Simulation summary

[DFT (r2SCAN)] Pt5Co3 [#65], (221) slab: work function = 5.18 eV
[r2SCAN+U] MnV2(PO4)2 [P21/c], neutral Mn vacancy: change of the net moment by a vacancy = 3 μB